compound	space group	case	theory	remark	substitution energy E_sub [eV]
Fe5Si3	P63/mcm	Mo substituting for Fe (15-fold site), 1 in 20	PBEsol	-	0.14
rhombohedral NiLaO3	-	Hf replacing La (Hf_La), sublattice concentration 1/8	r²SCAN	doubtful	0.38
Mo3TaS6Se2	P-6m2	Cl replacing Se (Cl_Se), sublattice concentration 1/8	optB88-vdW	doubtful: it includes the strain energy of another functional's geometry	-1.44
In3Cu8Mg	P3m1	Si replacing In (Si_In) (next to 12 Cu, 3 In and 1 Mg), sublattice concentration 1/9	r²SCAN	-	0.92